ThMgFe8B2 (P6/mmm) was studied in r2SCAN meta-GGA, where its net spin moment equals 1.5 μB per atom.

Within r2SCAN meta-GGA, tetragonal ScFe2Ir4Zn(111) surface (P4/mmm) is found to have a γ_surf of 2.4 J/m^2.

Within r2SCAN meta-GGA, orthorhombic BaGeP3 (Cmcm) is found to have a heat of formation of -0.6 eV per atom.

tetragonal SrAg2O2 (I41/amd) was studied in r2SCAN meta-GGA, where its calculated VBM–CBM gap equals 1.8 eV.

Within r2SCAN meta-GGA, orthorhombic Pd7Se4 (P21212) is found to have a heat of formation of -0.3 eV per atom.

orthorhombic Cs2KCr3H12 (Pmna) was studied in r2SCAN meta-GGA, where its heat of formation equals -0.1 eV per atom.

Within r²SCAN+U, triclinic Sr2CoGaO5 (P1) is found to have a ρ of 5.34 g/cc and an energy above the convex hull of competing phases of 18 meV/atom.

Within r²SCAN+rVV10, monoclinic Ti2WO7 (P21) is found to have a ρ of 5.31 g/cc, an energy above the convex hull of competing phases of 18 meV/atom and a cohesive energy per atom of 6.76 eV per atom.

Tb2Zn3Ge5 (Pm) was studied in r2SCAN meta-GGA, where its volume per atom equals 20 Å³/atom.

Within r²SCAN+U, cubic Mg3VO4 (I4132) is found to have a net spin moment of 0.0 μB per atom.

Within r2SCAN meta-GGA, hexagonal V3PtC2 (P63/mmc) is found to have a net spin moment of 0.0 μB per atom.

Within GGA-PBEsol, monoclinic Sc3NbFe6Al2 (Cm) is found to have a shear modulus G of 72 GPa and an elastic modulus (E) of 187 GPa.